Calculated properties

The point defect Bi(Zn) in wurtzite zinc oxide (space group P63mc, No. 186) (net charge +1 e) was studied in PBEsol (partly with r2SCAN force constants) + T-matrix (remark: not checked against measurements; the defect's scattering is probably a little low; a charged defect's resonance can depend on the cell's size), where its lowest resonant phonon-scattering frequency, sharp or broad, from the scattering phase shifts equals 1.4 THz. The point defect N(i) in tantalum (space group Im-3m, No. 229) (NH3/H2 atmosphere at 1 bar per gas, in the absence of compound formation) was studied in r2SCAN+rVV10 on rescaled r2SCAN geometries (remark: the same calculation in r2SCAN missed its lab check on heats of solution; beyond the dilute limit, so only a formal value), where its log10 of the equilibrium concentration of dissolved N in atoms per host atom at 100 °C equals 34.1, its log10 of the equilibrium concentration of dissolved N in atoms per host atom at 400 °C equals 19.7 and its log10 of the equilibrium concentration of dissolved N in atoms per host atom at 800 °C equals 13.2. the reaction of MoO2BrF with HF to form MoO2F2 and HBr in the gas phase was studied in PBE0-D3(BJ)//ωB97X-D3(BJ) (remark: the same calculation in ωB97M-V missed its lab check on activation energies), where its enthalpic barrier at 298 K from infinitely separated reactants along the singlet reaction path equals 41.7 kJ mol⁻¹. Within r2SCAN+rVV10, a surface Al atom (bonded to F and 4 O, and to I of the adsorbate; 1.9 Å below the adsorbate-free surface's top heavy atom) beside intact adsorbed SiH2I2 on a-Al2O3 with F coverage of 7.2 nm⁻² (coverage 0.90 × 10¹⁴ cm⁻²) (remark: one small patch, and a learned potential made the glass; the surface is metastable, as it has a lower form) is found to have a d(Al–F) of 1.81 angstrom, a distance from Al to its nearest bonded O neighbour of 1.82 angstrom, a d_max(Al–O) of 1.99 angstrom and an Al–I bond length to the adsorbate of 2.97 angstrom. Within r²SCAN, the Se(Si)–Al(Si) center in diamond cubic silicon (total magnetic moment 0 μB for q = +1 and 1 μB for q = 0) (remark: such energies were too low in their lab check) is found to have a photon energy of vertical emission on electron capture at charge +1, if radiative of 0.15 eV, a vertical defect-to-conduction-band transition energy, initial charge 0 of 0.22 eV, a vertical optical emission energy, defect to valence band, charge 0 before capture of 0.55 eV and a vertical valence-band-to-defect transition energy, initial charge +1 of 0.63 eV. Within r2SCAN-D4//ωB97X-D3(BJ), the product complex of the gas-phase ligand exchange TiH2CpCl + SiH4 → TiH3Cp + SiH3Cl (spin multiplicity 1) (remark: not checked against measurements) is found to have an enthalpy relative to the separated reactants at 298 K of 56.9 kJ mol⁻¹. tantalum at a Σ = 7 (111) twist boundary in an fcc copper bicrystal (lowest-energy site, one solute atom per 1.16 nm²) was studied in r²SCAN, where its distance from the Ta solute to the nearest Cu atom equals 2.43 angstrom, its Q_Bader(Ta solute) equals 1.23 e and its volume of the Voronoi polyhedron around the Ta solute equals 13.2 Å3. S hopping along the coincidence-site interface of Cu(111) with Si-terminated cubic 3C-SiC(111) (13:9 coincidence cell, rotation angle 13.9°, SiC strained by -1.4% and -1.4%) was studied in r²SCAN (remark: this method missed its lab check; an idealized interface; may depend on the cell's width), where its E_m of the S interstitial/interstitialcy along [-101] equals 1.31 eV and its E_m of the S interstitial/interstitialcy along [1-21] equals 1.31 eV. A Ga atom (with a share of the trapped electrons; neighbours O at 1.82, 1.86 and 1.91 Å; nearest metal In at 2.63 Å; 1.71 Å from the defect) at an O vacancy (charge 0; the missing O was bonded to 2 In and 1 Ga; nearest metals In at 1.5 Å, Ga at 1.7 Å, Zn at 2.5 Å, In at 2.7 Å and Ga at 3.0 Å) in reduced-density amorphous InGaZnO4 (ρ = 4.75 g cm⁻³) was studied in LAK on r2SCAN geometries (remark: such values missed their lab check; a learned potential made the glass; includes a lasting rearrangement of the glass; the sign means little, as η is near 1), where its ⁷¹Ga C_Q equals 14.1 MHz and its η (EFG) equals 0.94. Within PBEsol, a 6-atom Co cluster on hydroxylated monoclinic HfO2(-111), with 2.3 terminal OH and 2.3 bridging OH per nm² (no chemical reaction with the support) (remark: the same calculation in r2SCAN+rVV10 missed its lab check; rests on an intact structure that is metastable against reacting with the surface) is found to have a heaped or upright minus flat-lying energy difference of -0.63 eV. Within r²SCAN, an O atom (bonded to 1 Ga and 2 Zn; 2.75 Å from the defect) at interstitial H (charge -1; as a hydroxyl; nearest metals Zn at 2.4 Å, Ga at 2.4 Å, Zn at 2.5 Å, Zn at 2.7 Å and Zn at 2.7 Å) in non-crystalline Ga-Zn oxide of metal composition Ga:Zn = 1:5 (remark: such values missed their lab check; a learned potential made the glass; metals trap two of the electrons, and in HSE06 such forms are almost never as stable as charge +1; includes a lasting rearrangement of the glass; the sign means little, as η is near 1) is found to have an oxygen-17 quadrupolar coupling C_Q of -5.21 MHz and a η (EFG) of 0.94. Within PBEsol on r2SCAN+rVV10 geometries, a shorted capacitor of polar (Pca21) ZrO2 (001) between W(110) electrodes (8 cation planes thick, bcc W strained to fit the film, abrupt single-domain model, polarization counted from cubic fluorite, with 1 O removed for each outermost cation at its top interface, polarized toward the top interface) (remark: not checked against measurements) is found to have an E_z in the film (+z along the out-of-plane polarization) of -4.4 MV/cm. The reaction HBr(g) → HBr(surface, split or whole) on initially bare 4H-SiC(11-20), after adsorbing 0.9 HBr per nm² (1.07 nm² cell) was studied in HSE06//r2SCAN+rVV10 (remark: r2SCAN+rVV10 missed its lab check on metals), where its integral reaction energy at this coverage, averaged from zero coverage equals -3.17 eV. A Zn atom (bonded to 4 O at 1.92 to 2.04 Å) (the lower in coupling of 2 such) in non-crystalline In-Zn oxide of metal composition In:Zn = 1:2 (pristine, quenched model 7) was studied in LAK on r2SCAN geometries (remark: such values missed their lab check; a learned potential made the glass), where its C_Q(⁶⁷Zn) equals 9.6 MHz. SiH3SiH2SiH2* on Si-terminated PtSi(011) (b < a < c) at a preadsorbed Cl coverage of 6.3 nm⁻² (periodic surface cell of 1.58 square nanometres) was studied in RPBE//rev-vdW-DF2 (remark: the same calculation in rev-vdW-DF2 missed its lab check on clean surfaces), where its formation energy w.r.t. SiH4(g) + H2(g) equals 1.46 eV and its ΔΔE_ads vs. clean surface (positive = weaker binding) equals 1.72 eV. Within r²SCAN, the H(i)–Cl(S) center in zinc-blende ZnS (space group F-43m, No. 216) (charge 0, C2v symmetry, local vibrational mode: the 4th highest of 4, in a phonon gap) (remark: its lab check passed, but had no case like this) is found to have a harmonic frequency of 244 cm^-1 and a harmonic LVM wavenumber, ³⁷Cl replacing ³⁵Cl at the defect Cl atom of 240 cm^-1. Within HSE06, the nitrogen-vacancy–oxygen complex near the interface of SiO2-capped GaN(1-100) (z = 0.5 Å into GaN, with z = 0 at interface 1) (remark: one site in one model) is found to have a M_tot (spin) for charge state 0 of 1 Bohr magnetons, a distance from the O atom to its nearest bonded neighbor, Si, in the 0 charge state of 1.696 angstrom, an IAO charge of the O atom, charge state 0 of -0.78 e and a Hirshfeld spin on the main spin-bearing atom, Ga, q = 0 of 0.37 Bohr magnetons. Within r2SCAN on HSE06 geometries, the Mn(Ga)–As(N) center in wurtzite gallium nitride (space group P63mc, No. 186) (charge +1, spin 3/2, about Cs symmetry, nucleus: N with 1 Mn at 1.90 Å and 3 Ga at 1.98 Å, 1.9 Å from the atom with the most spin) is found to have a ¹⁴N NQCC of 0.94 MHz and a net unpaired spin inside the atomic Voronoi polyhedron of -0.036 electrons. Within r²SCAN, rutile GeO2 (P42/mnm) doped with Zr on 6.25% of the Ge sites (2.2×10²¹ cm⁻³) (periodic neutral impurities, r2SCAN lattice of the undoped host, spin-orbit coupling neglected) (remark: not checked against measurements) is found to have a calculated E_g (undoped host) of 2.453 eV and a calculated doped-supercell band gap (filled to empty bands, sampled k-points) of 2.792 eV. the O-transfer step from adsorbed CF2O to the Pt(111) surface, CF2O* → CF2* + O* was studied in rev-vdW-DF2 (remark: this method missed its lab check), where its reaction barrier measured from the adsorbed reactant equals 1.42 eV and its apparent activation energy relative to the gas-phase reactant equals 1.22 eV. The reaction Al-O + HCl → Al-Cl + H-O of one molecule with one Al-O bond in amorphous-phase LaAlO3 (average of 3 typical bonds) was studied in r2SCAN on r2SCAN+rVV10 geometries (remark: the same calculation in r2SCAN+rVV10 missed its lab check on reaction energies; a learned potential made the glass; the search is unsure in glasses with a metal; many such bonds gave no path; at some sites the attacked bond doesn't fully break; at some sites it includes a lasting rearrangement of the glass), where its reaction energy ΔE referenced to the isolated molecule and the bare glass, negative if favorable equals 1.12 eV. Within HSE06, N_O near the a-HfO2/a-SiO2 interface (3-coordinated site (all Hf) in amorphous HfO2, 1.3 Å away from interface 1) (remark: one site in one model; this method missed its lab check) is found to have an A_iso(14N) of the atom with the highest spin population, q = +4 of 45.7 MHz. Vacancy-mediated migration of Nb in IrAl intermetallic (space group Pm-3m, No. 221) (substituting for Al, as a complex with a vacant Al site) was studied in r²SCAN (remark: not checked against measurements; the ideal crystal is unstable in this method; activation energies built on it missed their lab check), where its migration barrier in all three dimensions equals 3.64 eV and its highest saddle-point energy for solute jumps, relative to the most stable solute–vacancy pair equals 3.64 eV. Within rev-vdW-DF2, atomic H adsorbed on Al-terminated γ-TiAl(110) precovered with 4.4 N(CH3)2 per nm² (periodic surface cell of 1.37 square nanometres) (remark: this method missed its lab check on clean surfaces) is found to have an E_f [reference species: H2(g)] of -0.80 eV and a ΔΔE_ads vs. clean surface (positive = weaker binding) of -0.24 eV. the gas-phase abstraction Ti(N(CH3)2)2Cl2 + OH → Ti(CH3NCH2)(N(CH3)2)Cl2 + H2O was studied in r2SCAN-D4//ωB97X-D3(BJ) (remark: the same calculation in ωB97M-V missed its lab check on activation energies), where its 298 K activation enthalpy for the doublet channel measured from the separated-reactant asymptote equals -124.9 kJ mol⁻¹. Within optB88-vdW//rev-vdW-DF2, decomposition of Zr(CH3O)(CH3)* to Zr(CH3O)* + CH3* on D0₂₃-structured (I4/mmm) ZrAl3(110) with Al termination (remark: this method puts whole depositions too far uphill) is found to have an energy of reaction with all species adsorbed separately of 0.25 eV. Within DD-PBE0 on HSE06 geometries, the V(Y)–N(O) center in cubic yttrium oxide (charge -3, spin 1/2, on the Y site with 6 O at a mean 2.28 Å, about C1 symmetry, nucleus: Y with 5 O at 2.12 to 2.40 Å and 1 N at 2.31 Å, 2.31 Å from the atom with the most spin) is found to have a net unpaired spin inside the atomic Voronoi polyhedron of 0.009 electrons. Within rev-vdW-DF2, the reaction (Cp)* → cyclo[CCHCHCHCH]* + H* on Al/Cu-terminated η2-CuAl(001) (axes b < c < a) (remark: not checked against measurements) is found to have an energy of reaction with all species adsorbed separately of 0.10 eV. Within binary-encounter-Bethe (BEB) theory on G0W0 levels//ωB97X-D3(BJ), gaseous AlOF2 (name: difluorooxoaluminium) (remark: not checked against measurements) is found to have a total electron-impact ionization cross section at 200 eV of 5.32 Å², a total electron-impact ionization cross section at 500 eV of 3.45 Å² and a total electron-impact ionization cross section at 1000 eV of 2.18 Å². Within r2SCAN on PBEsol geometries, amorphous solid Mo45Si30N25 (quenched from the melt) (remark: a learned potential made the glass) is found to have an approximate fractional Mo character of the projected DOS at ε_F of 91 %, an approximate fractional Si character of the projected DOS at ε_F of 4 % and an approximate fractional N character of the projected DOS at ε_F of 5 %. A Ga atom (bonded to 5 O; 3.61 Å from the defect) at an O vacancy holding one H (charge -1; as H on metal; the missing O was bonded to 3 Ga; nearest metals Ga at 1.7 Å, Ga at 1.9 Å, Ga at 2.1 Å, Ga at 3.1 Å and Ga at 3.3 Å) in Ga2O3 with an amorphous structure was studied in HSE06 on r2SCAN geometries (remark: such values missed their lab check; a learned potential made the glass; metals trap two of the electrons; includes a lasting rearrangement of the glass), where its ⁷¹Ga C_Q equals -14.9 MHz. Within rev-vdW-DF2, the band of the antisymmetric Rh-O stretch of O bonded to C and three Rh (mixed with the skeletal bend at Rh bonded to O and 9 Rh; the lower in wavenumber of 2 such; one mode per cell) at the reacting site before the step OMe* + H* → MeOH (earlier: MeOH dissociates at a bond to H) on bare rhodium (111) substrate (slab model with a cell area of 1.0 nm²) (remark: such values missed their lab check in r2SCAN+rVV10) is found to have a harmonic vibrational frequency of 308 cm^-1.